Computed values

Formula; Symmetry; Case; Theory; Mean density of states in a window of roughly ±0.4 eV centred on EF [states/eV per atom]
In₅NAs₄; No. 44; substitutional Hg on the In site (next to 2 N), sublattice concentration 1/15; r2SCAN; 0.261